Formula  Symmetry  System  Functional  Result
Fe32O35  P1  -  r2SCAN+U  D_calc 5.55 g/cm^3; energy relative to competing phases 47 meV per atom
Bi4Pt3Te2  C2/m  -  r2SCAN+D4  cell volume per atom 27 Å³ per atom
ErAgRb2Cl6  Fm-3m  (221)-oriented surface  r2SCAN+rVV10  surface energy γ 0.3 J/m2
CdAlSbTe  R3m  -  derived from a search for surface states (r2SCAN+rVV10)  semi-local surface gap normalised to the bulk value, Eg,surf/Eg,bulk 97 %